DFT results

## lanthanum tin oxide La2Sn2O7 (space group #227), As-for-O substitution (AsO) (next to 4 La), 1 out of 28
PBE0 results
calculated ε(lowest unoccupied) − ε(highest occupied): 0.000 eV
total spin moment per cell: 1 Bohr magnetons
maximum atom-resolved spin moment: 0.471 Bohr magnetons

## V5Ru6Si (space group Cmmm), (010) surface, 6.3 Å film
r2SCAN meta-GGA results
mean nearest-neighbour distance: 2.513 Å
film thickness (nucleus to nucleus): 4.398 Å
shortest nearest-neighbor distance: 2.459 Å

## Sc-Ru-Pt compound Sc5Ru4Pt (space group #123)
r2SCAN meta-GGA results
DOS near E_F (about ±0.2 eV): 0.550 states/eV per atom

## ordered InTe0.375Se0.375S0.25, sheet
DFT (PBEsol) results
valence band maximum below the vacuum level: 5.76 eV

## GaFeN2 (space group P-4m2)
vdW-DF3-opt2 results
remark: doubtful: the cell and its end members may not have kept one structure
formation energy referenced to the F-43m phases of GaN and FeN: 327.2 meV per atom

## ordered Co2Si0.5Ge0.5 (space group #31)
HSE06 hybrid DFT results
remark: doubtful: the cells may be in different spin or electronic states, so their differences needn't come from the stated change
magnetization M: 0.64 Bohr magnetons per atom

## Co-Ni-Ga compound Co2NiGa3 (space group #123), (110) face, film 3.9 angstroms in thickness
DFT (PBEsol) results
magnetization M: 0.38 Bohr magnetons per atom

## scandium germanide ScGe, (001) film, around 10 angstroms thick, outermost scandium swapped out for lutetium
r2SCAN meta-GGA results
DOS near E_F (about ±0.2 eV): 0.634 states/eV per atom

## Sc7Ge2Te2 (space group #44), (010) face, film 6.9 angstroms in thickness
r²SCAN+rVV10 results
work function: 4.00 eV

## β-HfMo2O8
DFT-LDA results
calculated maximum gap around the Fermi energy: 2.962 eV
calculated ε(lowest unoccupied) − ε(highest occupied): 2.962 eV

## Ir-Ru compound Ir4Ru5 (space group #139)
DFT (PBEsol) results
DOS near E_F (about ±0.4 eV): 0.912 states/eV per atom

## Y-Co-Sn compound YCo4Sn6 (space group #121), (001) face, film 9.3 angstroms in thickness
DFT-LDA results
DOS near E_F (about ±0.2 eV): 0.690 states/eV per atom